DFT results

Within optB88-vdW//PBE0-D3(BJ), the gas-phase reaction CH3CH(CH3)NC(CH3)NC(CH3)CH3 → CH3CH(CH3)NCCH2 + CH3C(CH3)NH (remark: not checked against measurements) is found to have a reaction enthalpy at 298 K of 123.1 kJ mol⁻¹.
the gas-phase reaction As(NEt2)3 + H2O → As(NEt2)2(OH) + HNEt2 was studied in ωB97M(2)//PBE0-D3(BJ) (remark: not checked against measurements), where its reaction enthalpy at 298 K equals -23.9 kJ mol⁻¹.
Within r²SCAN-D4//ωB97X-D3(BJ), the gas-phase reaction SiCl(CH3)3 + Si(NH2)4 → Si(CH3)3(NHSi(NH2)3) + HCl (second reactant: a molecular model of an amino group; surface modeled: silicon nitride) (remark: not checked against measurements) is found to have an enthalpy of reaction at 298 K of 44.7 kJ mol⁻¹.
the gas-phase reaction Ru(cymene) + Si(NH2)4 → RuH(NHSi(NH2)3)(cymene) (second reactant: a molecular model of an amino group; surface modeled: silicon nitride; cymene: p-cymene) was studied in PW6B95-D3(BJ)//ωB97X-D3(BJ) (ωB97X-V for some structures) (remark: not checked against measurements; the new group bends back onto the metal, which a surface may not allow), where its enthalpy of reaction at 298 K equals -201.6 kJ mol⁻¹.
Within ωB97M-V//ωB97X-D3(BJ), the gas-phase oxidative-addition reaction [Ir(acac)(CO)] + H₂O → [IrH(acac)(OH)(CO)] (acac: acetylacetonate) (remark: this method missed its lab check on transition metals' reaction enthalpies) is found to have an enthalpy of reaction at 298 K of -117.1 kJ mol⁻¹, a ΔG_rxn (100 °C, 1 bar) of -60.8 kJ mol⁻¹, a ΔG_rxn (200 °C, 1 bar) of -45.6 kJ mol⁻¹, a ΔG_rxn (300 °C, 1 bar) of -30.6 kJ mol⁻¹ and a ΔG_rxn (400 °C, 1 bar) of -15.7 kJ mol⁻¹.
Within r²SCAN-D4//ωB97X-D3(BJ), the vapor-phase abstraction reaction of WCl₅ with hydrogen atoms producing WCl₄ and HCl (remark: the same calculation in ωB97M-V missed its lab check on transition metals' reaction enthalpies; strong spin-orbit coupling is left out) is found to have an enthalpy of reaction at 298 K of -155.3 kJ mol⁻¹.
Within ωB97M-V//PBE0-D3(BJ), the gas-phase reaction Si3H8 + NH3 → SiH(SiH3)2(NH2) + H2 is found to have a reaction enthalpy at 298 K of -22.1 kJ mol⁻¹, a ΔG (298 K, 1 bar) of -16 kJ mol⁻¹, a ΔG (500 K, 1 bar) of -12 kJ mol⁻¹ and a ΔG (700 K, 1 bar) of -10 kJ mol⁻¹.
Within r²SCAN-D4//PBE0-D3(BJ), the gas-phase reaction Rh(hfac)(C2H4)2 + H2 → RhH(C2H4)2 + Hhfac (hfac: hexafluoroacetylacetonato) (remark: not checked against measurements) is found to have a reaction enthalpy at 298 K of 158.0 kJ mol⁻¹.